Simulation summary

We ran r2SCAN+rVV10 on BaBi2Se4 (space group Cmcm) and found that its mean atoms-in-molecules (AIM) basin volume for Ba is 27.6 Å3, its mean atoms-in-molecules (AIM) basin volume for Bi is 23.7 Å3 and its mean atoms-in-molecules (AIM) basin volume for Se is 34.6 Å3. We ran HSE on K3Cr2Cl7 (space group I4/mmm) and found that its largest sphere-integrated Cr moment magnitude is 3.54 Bohr magnetons.